Calculated properties

| Formula | Space group | Theory | Magnetization M [μB per atom] |
|---|---|---|---|
| MnPt4Zn3 | Pmmm | r2SCAN | 0.58 |